compound & space group & case & method & remark & result \\
\hline
TaS2 & R-3m & shear strain of +4.5% between the [11-20] and [1-100] directions & rVV10 & - & lowest ω_opt(Γ) (< 0 if imaginary) 201.9 cm⁻¹ \\
MnFe2Ge & Fm-3m & - & SevenNet-l3i5 (machine-learned potential) & - & lowest ω_opt(Γ) (< 0 if imaginary) 86.45 cm⁻¹ \\
MnGaAl & P42/mmc & - & HSE12s & doubtful & lowest ω_opt(Γ) (< 0 if imaginary) -40.95 cm⁻¹ \\
ordered Mg0.4Hg0.2Zn0.4Te & R3m & - & PET-OMat-S (machine-learned potential) & - & lowest ω_opt(Γ) (< 0 if imaginary) 20.02 cm⁻¹ \\
SnGeSi6 & Cm & - & GGA-PBEsol & - & lowest ω_opt(Γ) (< 0 if imaginary) 64.07 cm⁻¹ \\
MgZn7S7Se & P3m1 & - & GGA-PBEsol & - & lowest ω_opt(Γ) (< 0 if imaginary) 28.28 cm⁻¹; lattice thermal conductivity at 300 K, averaged over x, y and z 13.68 W/m-K; lattice contribution to the thermal conductivity normal to the c axis at 300 K 15.64 W/m-K; c-axis κ_lat at 300 K 9.764 W/m-K; directionally averaged lattice thermal conductivity at 300 K without isotope scattering 14.65 W/m-K \\
Sr3SeTe2 & P-3m1 & - & LDA & - & lowest ω_opt(Γ) (< 0 if imaginary) 70.03 cm⁻¹ \\
SbAs3O4F4 & P1 & - & rVV10 & - & lowest ω_opt(Γ) (< 0 if imaginary) 47.17 cm⁻¹ \\